Computed values

* amorphous InGaZnO_x (In/Ga/Zn molar ratio 1/1/4), Zn atom (bonded to 4 O; 3.13 Å from the defect) at an O vacancy holding one H (charge -1; as H on metal; the missing O was bonded to 1 Ga and 2 Zn; nearest metals Ga at 1.6 Å, Zn at 1.7 Å, Zn at 2.3 Å, Zn at 3.1 Å and Zn at 3.2 Å): r2SCAN (remark: not checked against measurements; a learned potential made the glass; metals trap two of the electrons, and in HSE06 such forms are almost never as stable as charge +1; without the cell's charged background, about 0.2 eV higher per unit of positive charge; with the core hole its sign may differ) initial-state zinc 1s core-electron binding energy minus its mean value in the film without defects 0.20 eV, initial-state Zn 1s core-level shift (CLS) from the same atom's binding energy in the pristine structure 0.01 eV
* M-phase (P21/c) Hf0.5Zr0.5O2 (001) film with 6 layers of metal ions and vacuum on both sides, Hf and Zr in alternate planes, 2×1 cell, bare, doped with 1 Ce for Hf per 53 Å² cell, dopants in the second cation layer at the face with the lower vacuum level before doping: r2SCAN+rVV10 (remark: not checked against measurements) Ce solution energy with fluorite CeO2 as the Ce source and monoclinic HfO2 as the sink 0.603 eV per Ce, vacuum-level offset relative to its undoped value (high-E_vac face minus low-E_vac face, labelled prior to doping) 0.00 eV
* cubic Y2O3 in Ia-3, Sb replacing Y (Sb_{Y}), on the Y site with 6 O neighbours at a mean 2.28 Å, net spin 0 μB at charge -2 and 1 μB at charge -3: HISS (remark: it has rearranged away from the named sites; one charge is never the lowest (negative U); the host also self-traps holes; such values missed their lab check) vertical luminescence energy for valence-band hole capture, initial defect charge -3 4.03 eV
* the reaction SiH2Br2* → SiH2Br* + Br* on Si-terminated Mo5Si3(110): harmonic transition-state theory on rev-vdW-DF2 (remark: this method missed its lab check on barriers; it probably has a faster way to split) log10 kf(200 °C) in s⁻¹ 5.5, log10 kf(300 °C) in s⁻¹ 6.8, log10 kf(400 °C) in s⁻¹ 7.6, log10 of the reverse reaction rate per site in s⁻¹ at unit coverages and 300 °C -2.3, log10 of the reactive uptake coefficient per gas-surface collision at T = 300 °C 0.0